DFT results

## Bi1 Ga2 Sn2 in I4/mmm, (1 0 1) facet, 11.2 Å thick film
WC results
density of states within about 0.2 eV of the Fermi energy: 0.450 states/eV per atom

## NbPd4 in I4/m
DFT (r2SCAN) results
density of states within about 0.2 eV of the Fermi energy: 0.708 states/eV per atom